With r²SCAN + Boltzmann transport, we obtain for α-moly disilicide (remark: this method missed its lab check) an electron-phonon resistivity at 295 K along [100] of 18.1 uOhm cm, a ρc(295 K), phonon-limited of 12.2 uOhm cm and a direction-averaged phonon-limited resistivity at 295 K of 15.6 uOhm cm.

Calculations on an additional CO on Mo(110) already covered with 10.7 CO/nm² (1.12 nm² cell) with rev-vdW-DF2 yield a nearest-neighbour C_ads–Mo_surf distance of 2.03 Å and a C-O bond length of the adsorbed species of 1.16 Å.

With r²SCAN ΔSCF on r²SCAN+rVV10 geometries, we obtain for a surface Al atom (bonded to F and 3 O, and to F of the adsorbate; 3.5 Å below the adsorbate-free surface's top heavy atom) beside reacted MoF6 (turned into F6MoO (with O from the slab, on Al)) on Al2O3 (amorphous, 7.2 surface F per nm²) (coverage 0.90 per nm²) (remark: its lab check passed, but had no case like this; one small patch, and a learned potential made the glass; the surface is metastable, as it has a lower form; other products may be lower) an Al 2p3/2 BE shift from the substrate signal of 0.31 eV, an initial-state component of the Al 2p3/2 binding energy shift with respect to the substrate line of 0.12 eV and a final-state term of ΔEB(Al 2p3/2) relative to the substrate peak of 0.19 eV.

Calculations on fluorine substituting for oxygen in amorphous InGaZnO4 with a low density of 4.75 g/cm³ (Fermi level at the conduction band minimum, against ½F2 and ½O2) with HISS (remark: a learned potential made the glass; not checked against measurements) yield a standard deviation of the site-dependent formation energy for the charge state q = +1 of 0.31 eV.

With DD-PBE0, we obtain for a peroxo species hosting self-trapped holes (charge state +2) in amorphous In-Ga-Zn-O (cation composition 3:1:1) (on atoms within a few Å of an O site at the top of the valence band, originally bonded to Zn at 1.98 Å, Ga at 2.01 Å, In at 2.14 Å, In at 2.27 Å) (remark: a learned potential made the glass; not checked against measurements, and a related check on crystals missed; a single hole may be bound too weakly; one site in one model) an effective two-electron correlation energy (U_eff) of -0.93 eV.

With r2SCAN meta-GGA, we obtain for Pca2_1 HfO2:(La,Gd) with 3.12% La and 3.12% Gd on the cation sublattice and 1.56% charge-compensating V_O on the O sublattice (stress-free, one quasi-random Hf30LaGdO63 cell, single domain, axis 1 the long one and 3 along the polarization as counted from fluorite) (remark: not checked against measurements) a d33 piezoelectric coefficient of -2.0 pm/V, a d31 piezoelectric coefficient of -3.2 pm/V, a d32 piezoelectric coefficient of -2.4 pm/V, a d15 piezoelectric coefficient of -3.4 pm/V, a d24 piezoelectric coefficient of 6.3 pm/V and a thin-film piezoelectric coefficient d33,f along c, substrate-clamped of -3.66 pm/V.

Calculations on the gas-phase dissociative electron attachment e⁻ + guan → (CH3)2CHNCNCH(CH3)2⁻ + NMe2 (parent molecule: the neutral radical of the N,N'-diisopropyl-2-dimethylamidoguanidinato ligand) with PBE0-D3(BJ)//ωB97X-D3(BJ) (remark: not checked against measurements) yield a thermodynamic threshold (T = 0 K) of 1.17 eV.

Calculations on monoclinic (P21/c) Hf0.5Zr0.5O2 with P on 12.5% of the cation sites and compensating vacancies on 3.12% of the cation sites (stress-free, one quasi-random Zr14Hf13P4O64 cell) with r²SCAN+rVV10 (remark: not checked against measurements) yield a bulk modulus (Voigt–Reuss–Hill average) of 186 GPa and a G_VRH of 77 GPa.

Calculations on the TaF5* + H* -> TaF4* + HF* step on the Al-terminated Al3Ta(110) slab with harmonic transition-state theory on r²SCAN+rVV10//rev-vdW-DF2 (remark: the same calculation in rev-vdW-DF2 missed its lab check on barriers; the saddle has no imaginary mode on a rigid slab) yield a log10 k_fwd (s⁻¹ per site, unit coverages) at 200 °C of -5.1, a log10 k_fwd (s⁻¹ per site, unit coverages) at 300 °C of -2.0, a log10 k_fwd (s⁻¹ per site, unit coverages) at 400 °C of 0.1 and a log10 of the reverse rate coefficient in s⁻¹ per surface site at 300 °C, for unit coverages of the reacting species of 8.0.

Calculations on a polar o-phase (Pca21) ZrO2 (111) film with 5 layers of metal ions and vacuum on both sides (polar axis c, with 1 × (F⁻ added on the positive face and O replaced by F on the negative face) per 46 Å² cell) with r²SCAN+rVV10 (remark: not checked against measurements; the k-mesh can miss a band edge) yield a surface ionization energy at the positive end of the polarization of 7.34 eV, an ionization potential (IP) of the negative polar face of 7.00 eV, an electron affinity of the positive polar surface of 3.08 eV, an electron affinity of the negative polar surface of 2.73 eV and a calculated energy band gap (counting any surface states) of 4.26 eV.

Calculations on SiH2F* → SiH2* + F* on Rh(211) with harmonic transition-state theory on rev-vdW-DF2 (remark: this method missed its lab check on barriers; a bond is so stretched that an adsorbate may be little more than its pieces; only an estimate, as no saddle converged) yield a log10 of the forward rate constant in s⁻¹ at 200 °C of 0.3, a log10 of the forward rate constant in s⁻¹ at 300 °C of 2.4 and a log10 of the forward rate constant in s⁻¹ at 400 °C of 3.9.

With r2SCAN meta-GGA, we obtain for an H atom (neighbours Ga at 1.61 Å (which has 3 O), Zn at 1.85 Å (4 O); nearest O at 2.41 and 2.73 Å) at an O vacancy holding one H (charge 0; as H on metal; the missing O was bonded to 2 Ga and 1 Zn; nearest metals Ga at 1.6 Å, Ga at 1.8 Å, Zn at 2.2 Å, Ga at 2.9 Å and Ga at 3.1 Å) in a-Ga-Zn-O (cation ratio Ga:Zn = 5:1) (remark: not checked against measurements; a learned potential made the glass; it may ionize in a larger cell; this form is never the stable one in HSE06) a ¹H isotropic hyperfine coupling constant of 211 MHz, a smallest-magnitude principal value of the ¹H hyperfine tensor of 206 MHz, a middle eigenvalue of the ¹H hyperfine matrix (ordered by magnitude) of 209 MHz and a largest-magnitude principal value of the ¹H hyperfine tensor of 218 MHz.

With r2SCAN meta-GGA, we obtain for the O atom (of those within 4 Å) whose 1s level changes most at an O vacancy holding one H (charge -1; with two electrons trapped on metals) in amorphous In-Ga-Zn oxide (In:Ga:Zn = 1:4:1) (remark: such values missed their lab check; a learned potential made the glass; some sites may ionize in a larger cell; some sites include a lasting rearrangement of the glass; most sites are probably less stable than at charge +1) an absolute value of C_Q(¹⁷O), averaged over 6 sites of 5.05 MHz, a ¹⁷O C_Q magnitude (min of 6 sites) of 2.75 MHz, a ¹⁷O NMR quadrupolar coupling magnitude abs(C_Q), highest of 6 sites of 6.81 MHz and a standard deviation (1σ) of the magnitude of the ¹⁷O quadrupolar coupling constant C_Q over 6 sites of 1.43 MHz.

With DFT (PBEsol), we obtain for an individual Re atom on the (211) surface of W (remark: the same calculation in r2SCAN+rVV10 missed its lab check on metal adatoms) an energy of adsorption from the free atom (negative for stable adsorption) of -7.963 eV.

Calculations on SiH4 adsorbed on Ir(111) with an F precoverage of 7.8 nm⁻² (1.03 nm² cell) with optB88-vdW//rev-vdW-DF2 (remark: the same calculation in rev-vdW-DF2 missed its lab check on clean surfaces; an adsorbed state may be short-lived; only a state on top of the layer, and a chemisorbed one may have been missed; it may split as it lands) yield an adsorption energy ΔE_ads (exothermic negative) of -0.22 eV.

With harmonic transition-state theory on RPBE//rev-vdW-DF2, we obtain for the reaction AlH(CH3)2Cl* + RhCl2* → Al(CH3)2Cl* + RhHCl2* on Al/Rh-terminated RhAl(110) (remark: close to its periodic image, so may depend on the cell's size; only an estimate, as no saddle converged; further bonds break past the saddle) a log10 of the reverse rate coefficient in s⁻¹ per surface site at 300 °C, for unit coverages of the reacting species of 8.1.

Calculations on In substituting for Si at the (111) coherent twin boundary in Si (elemental silicon) (Fd-3m, #227) (charge 0, with its carrier, as in a heavily doped crystal) with r²SCAN (VASP) (remark: not checked against measurements) yield a ΔE_seg (site adjacent to the fault plane, nearest position, negative = segregation favored) of -0.108 eV.

Calculations on a reconstruction of the F-bearing fluorinated (10-10) face of hexagonal wurtzite ZnO, with 3.0 O removed per nm² and 2 F put in place of each (1.34 nm² cell) with rev-vdW-DF2//r²SCAN+rVV10 (remark: a rebuilt layer, which a real surface needn't reach) yield a change in the vacuum level from the unmodified surface, with potentials aligned deep in the slab of 0.12 eV.

With HSE06 hybrid DFT, we obtain for V3GeC (Cmcm) (r2SCAN structure, axes a < c < b) a Sharvin conductance per unit area through the (001) plane of 0.599 ×10¹⁵ S/m², a Sharvin conductance per unit area through the (100) plane of 0.351 ×10¹⁵ S/m², a Sharvin conductance per unit area through the (010) plane of 0.384 ×10¹⁵ S/m², a Sharvin conductance per unit area through the (110) plane of 0.353 ×10¹⁵ S/m², a Sharvin conductance per unit area through the (101) plane of 0.425 ×10¹⁵ S/m² and a Sharvin conductance per unit area through the (011) plane of 0.571 ×10¹⁵ S/m².

Calculations on the gas-phase dissociative electron attachment e⁻ + CrI3 → CrI2 + I⁻ with PBE0-D3(BJ)//ωB97X-D3(BJ) (remark: not checked against measurements) yield a thermodynamic threshold (T = 0 K) of -1.35 eV.

With r2SCAN meta-GGA, we obtain for a Zn atom (bonded to 5 O; 2.34 Å from the defect) at interstitial H (charge -1; as a hydroxyl; nearest metals Zn at 2.3 Å, Zn at 2.3 Å, In at 2.5 Å, Zn at 2.6 Å and Zn at 2.6 Å) in a-In-Zn-O (cation ratio In:Zn = 1:5) (remark: not checked against measurements; a learned potential made the glass; it may ionize in a larger cell; metals trap two of the electrons, and in HSE06 such forms are almost never as stable as charge +1; includes a lasting rearrangement of the glass; without the cell's charged background, about 0.2 eV higher per unit of positive charge; with the core hole its sign may differ) a Zn 1s binding energy shift without final-state effects, relative to the Zn average in the defect-free film of -0.45 eV and a Zn 1s binding energy shift in the initial-state approximation, relative to the same atom without the defect of 0.14 eV.

With transition-state theory on RPBE//r²SCAN+rVV10, we obtain for the etch step (*Ge)2(*GeCl)SiCl + HCl(g) → (*Ge)2SiCl2 + *GeHCl (HCl breaking the Si-Ge dimer bond) on dimerized Si0.5Ge0.5(100)-(2×1) with all dimer atoms singly capped by chlorine (at the Si that starts bonded to Cl at 2.04, Ge at 2.38, Ge at 2.39 and Ge at 2.46 Å, whose 2.46 Å bond breaks, 1.22 nm² cell) (remark: r2SCAN+rVV10 missed its lab check on barriers; one random arrangement of the alloy) a log10(r/s⁻¹) for barrier crossing per vacant site from the gas at 1 Torr and 25 °C of -34.5, a log10(r/s⁻¹) for barrier crossing per vacant site from the gas at 1 Torr and 250 °C of -18.4 and a log10(r/s⁻¹) for barrier crossing per vacant site from the gas at 1 Torr and 600 °C of -9.7.

Calculations on SrAu2Al2 (P4/nmm, #129) (r2SCAN structure) with HSE06 hybrid DFT yield a Sharvin conductance per unit area through the (001) plane of 0.310 ×10¹⁵ S/m², a Sharvin conductance per unit area through the (100) plane of 0.635 ×10¹⁵ S/m², a Sharvin conductance per unit area through the (110) plane of 0.604 ×10¹⁵ S/m², a Sharvin conductance per unit area through the (101) plane of 0.612 ×10¹⁵ S/m² and a Sharvin conductance per unit area through the (111) plane of 0.593 ×10¹⁵ S/m².

With r2SCAN meta-GGA, we obtain for a Zn atom (neighbours O at 1.95, 2.10 and 2.16 Å; nearest metal Ga at 2.85 Å; 3.02 Å from the defect) with the most spin in its sphere at an O vacancy holding one H (charge 0; as H on metal; the missing O was bonded to 1 Ga and 3 Zn; nearest metals Ga at 1.8 Å, Zn at 2.1 Å, Zn at 2.2 Å, Zn at 3.0 Å and Ga at 3.3 Å) in a-Ga-Zn-O (cation ratio Ga:Zn = 1:2) (remark: not checked against measurements; a learned potential made the glass; the isotropic part lacks core polarization; this form is never the stable one in HSE06) a Fermi contact term a_iso for ⁶⁷Zn of 686 MHz, a smallest-magnitude principal component of the zinc-67 hyperfine interaction of 674 MHz, a zinc-67 principal hyperfine parameter A of intermediate magnitude of 675 MHz and a largest-magnitude principal value of the ⁶⁷Zn hyperfine tensor of 707 MHz.